First-principles data

## the reaction CH3N(CH2)CH2CN(CH)CH3* → CH3N(CH)CH2CN(CH)CH3* + H* on Al/Co-terminated CoAl(110)
rev-vdW-DF2 results
TS C···H distance (bond cleavage): 1.62 Å
ν_imag of the transition state (magnitude, slab frozen): 782 cm^-1
q_ads(TS), net Bader charge: -1.41 e
ZPE correction to the forward barrier: -0.16 eV

## cyclo[CH2CH2CH2CHCH]* + * → cyclo[CH2CH2CHCHCH]* + H* on NiSi(111) (Ni/Si-terminated)
rev-vdW-DF2 results
TS C···H distance (bond cleavage): 1.46 Å
ν_imag of the transition state (magnitude, slab frozen): 799 cm^-1
q_ads(TS), net Bader charge: -0.77 e
ZPE correction to the forward barrier: -0.19 eV

## reaction Hdmpd* → dmpd* + H* on Ru(0001), Hdmpd: 2,4-dimethyl-1,3-pentadiene, dmpd: 2,4-dimethylpentadienyl
rev-vdW-DF2 results
TS C···H distance (bond cleavage): 1.54 Å
ν_imag of the transition state (magnitude, slab frozen): 935 cm^-1
q_ads(TS), net Bader charge: -0.52 e
ZPE correction to the forward barrier: -0.14 eV

## dissociation of CH3CH2C* into CH3CHC* and H* on the Si-terminated TiSi(210) surface (lattice parameters b < c < a)
rev-vdW-DF2 results
TS C···H distance (bond cleavage): 1.82 Å
ν_imag of the transition state (magnitude, slab frozen): 770 cm^-1
q_ads(TS), net Bader charge: -1.58 e
ZPE correction to the forward barrier: -0.15 eV